When the Wulff shape of polar orthorhombic (Pca21) ZrO2 (polar axis c, with water at a chemical potential of -1.5 eV from a free molecule's energy at 0 K, built from the faces (001), (010), (011), (100), (101), (110), (111)) is calculated with r²SCAN+rVV10 (remark: not checked against measurements), the area share of the (101) faces is 5 %.